Calculated properties

formula	symmetry	system	theory	remark	heat of formation [eV/atom]
Nb6Sc2AsP3	Amm2	-	PET-OMAD-S (machine-learned potential)	-	-0.9
Zn4RbAs3	P4/mmm	-	r2SCAN meta-GGA	-	-0.4
Pb2V3TiGe2	P3m1	-	PET-OMat-S (machine-learned potential)	-	0.1
InSc2N	R-3m	-	RPA@r²SCAN	-	-1.2
SnAg2GeSi2P6	P1	P1 order with 50% unlike pairs	HSE06 hybrid DFT	doubtful: it includes the strain energy of another functional's geometry	-0.1
ordered ReSe0.75Te1.25	Cm	-	r²SCAN+rVV10	-	-0.1
Hf4TaNbSe6Te6	P1	-	r²SCAN+rVV10	-	-1.0
AlHf4C2Se	P-6m2	-	DFT (PBEsol)	-	-1.0